Calculated properties

Pd2Ge(10-10) covered by TaRu(101); r2SCAN+rVV10; work of separation (WoS) 3.58 J m-2; shortest interatomic distance across the interface 2.50 Å; Φ(TaRu) − Φ(Pd2Ge) -0.07 eV
Sc2Pt2Sn (C2/c); DFT-r2SCAN; Vzz at the Pt nucleus 32.9 ×10²¹ V/m²; ηQ(Pt) 0.26
GaSe/PbBi2Te4 heterobilayer; r2SCAN+rVV10 with HSE06 band edges (remark: this method failed a lab check: barrier for holes); ΔEv (PbBi2Te4 relative to GaSe) 0.827 eV
Co5Ti4Y (P4/mmm); r2SCAN + SOC; anisotropy constant K -0.27 MJ/m³
MgFe2Al10 (Cmcm); DFT-r2SCAN; average net Bader charge per Fe atom -4.28 e; average net Bader charge per Al atom 0.69 e
BaSr3F8 (Pm-3m), La on Ba's site, in the growth that favours it most; r2SCAN with HSE06 band edges (remark: further charges may be stable); formation energy at the VBM for charge state +1 -7.29 eV
Co7Lu2 (R-3m); DFT-r2SCAN; resistivity–mean free path product along the worst axis 16.8 ×10⁻¹⁶ Ω m²; degree of transport spin polarisation 56 %
C12H14IN6O2S (P-1); r2SCAN+rVV10; dNN(H–N) 1.02 Å; dNN(C–H) 1.08 Å; dNN(C–N) 1.33 Å; C–C nearest-neighbor distance 1.38 Å; dNN(O–S) 1.45 Å; dNN(H–I) 2.56 Å
Ca2MnRh2 (Immm); r2SCAN + SOC; Mn orbital moment for magnetization along the c axis 0.029 μB; manganese orbital moment m_orb for the [1 −0.21 0] spin direction 0.013 μB
Mn2Na14O9 (P-3); r2SCAN + SOC; anisotropy constant K -0.0001 MJ/m³; E_MCA -0.0001 meV per magnetic atom
Sr8V6O19 (C2); r2SCAN+U shifted to the HSE06 gap; optical absorption coefficient for vertical transitions at a wavelength of 589 nm 18 per μm
melt-quenched amorphous Si3N4, carbon interstitial (C_i), site average; DFT-HSE06 (remark: this method failed its lab check in oxides; a learned potential made the glass); E(+/-) - E_VBM 2.03 eV; E_CBM - E(+/-) 2.18 eV
SnZnAg2Te3S (Cm); r2SCAN+rVV10; square root of the a-axis mean-square displacement of Sn at 298 K 0.119 Å; rms vibrational amplitude of Sn in the b direction at 298 K 0.118 Å; rms displacement of Sn along c at 298 K 0.120 Å; square root of the a-axis mean-square displacement of Te at 298 K 0.148 Å; rms vibrational amplitude of Te in the b direction at 298 K 0.135 Å; rms displacement of Te along c at 298 K 0.135 Å
SnCrTlCl6 (P312); r2SCAN + SOC; anisotropy constant K 0.0029 MJ/m³; E_MCA 0.0047 meV per magnetic atom
RbCrSe2O8 (P-3); r2SCAN + SOC; anisotropy constant K 0.022 MJ/m³; E_MCA 0.025 meV per magnetic atom
ThCr2Si2-type SrCo2Si2 (I4/mmm); DFT-r2SCAN; ∂Pa/∂T at constant strain at 300 K 3.1 MPa/K; thermal pressure slope ∂Pth/∂T along b at 300 K 3.1 MPa/K; thermal pressure slope ∂Pth/∂T along c at 300 K 1.7 MPa/K
karelianite (vanadium(III) oxide); DFT (LDA); spin moment of vanadium 0.00 μB; vs experiment: ordered moment = 1.2 μB (for V)
In2AuNa3 (Fd-3m), 197Au Mössbauer spectrum; DFT-r2SCAN; quadrupolar splitting for Au -1.96 mm/s; Vzz at the Au nucleus -18.5 ×10²¹ V/m²; ηQ(Au) 0.00
zircon-type yttrium orthovanadate, at the r2SCAN geometry; r2SCAN with independent particles and G0W0's gap; ε∞ 3.95
CoFr2Cl5 (I4mm); r2SCAN+U+rVV10; n-type DOS effective mass 4.0 m₀; Nc at 300 K 2e+20 per cm³; energy distance to the next-lowest conduction band with the same spin orientation 4.77 eV; spin splitting between the conduction band edges 1.86 eV; hole effective mass 2.3 m₀; DOS effective mass m*_DOS (holes) 1.4 m₀
Ni0.75Cu0.25O (Fm-3m), disordered solid solution; r2SCAN+U; alloy mixing energy E_mix 11.1 meV atom⁻¹; regular-solution interaction parameter 0.118 eV per shared site; net magnetic spin moment μ_spin 0.00 μB per atom
MgTeO4 (P2/c), magnesium monovacancy (VMg); r2SCAN with HSE06 band edges (remark: further charges may be stable); number of unpaired electrons in the 0 charge state 2
Ti4AmSr2NaO12 (P-42m); DFT-r2SCAN; formation energy per atom -3.29 eV/atom
GaAuPd2Sc4 (R-3m); DFT-r2SCAN; Vzz at the Au nucleus 0.18 ×10²¹ V/m²; ηQ(Au) 0.00